DFT results

| crystal | symmetry | method | formation energy [eV per atom] |
|---|---|---|---|
| ScSe | P63/mmc | MS-PBEl | -1.62 |
| Rh2CdCu3 | Cmmm | PBEsol | 0.06 |